Task: estimate the r2SCAN+rVV10 result for BaFeB [P4/nmm, no. 129].
Answer: Fe–B nearest-neighbor distance 1.99 Å and Ba–Fe nearest-neighbor distance 3.30 Å

Task: estimate the r2SCAN meta-GGA result for monoclinic indium vanadate [C2/m, no. 12].
Answer: V–O nearest-neighbor distance 1.66 Å and In–O nearest-neighbor distance 2.09 Å

Task: estimate the r2SCAN+U result for Rb2Ni(H2P2O7)2·2H2O [P-1, no. 2].
Answer: H–O nearest-neighbor distance 0.98 Å, P–O nearest-neighbor distance 1.50 Å, Ni–O nearest-neighbor distance 2.05 Å and Rb–O nearest-neighbor distance 2.89 Å

Q: What does r2SCAN meta-GGA give for Ti3VC4 [Cmmm]?
A: The V–C nearest-neighbor distance is 2.11 Å and the Ti–C nearest-neighbor distance is 2.14 Å.

Task: estimate the r2SCAN meta-GGA result for germanium disulfide (GeS2) [I-42d, no. 122].
Answer: Ge–S nearest-neighbor distance 2.23 Å

Task: estimate the r2SCAN meta-GGA result for NpAsSe [P21/m, no. 11].
Answer: minimum As–As interatomic distance 2.60 Å and Np–Se nearest-neighbor distance 2.95 Å

Task: estimate the r2SCAN meta-GGA result for Ba2NbO4 [I4/mmm, no. 139].
Answer: Nb–O nearest-neighbor distance 2.05 Å and Ba–O nearest-neighbor distance 2.68 Å

Q: What does r2SCAN+rVV10 give for AgBiTe2 [R-3m]?
A: The Ag–Te nearest-neighbor distance is 3.01 Å and the Bi–Te nearest-neighbor distance is 3.15 Å.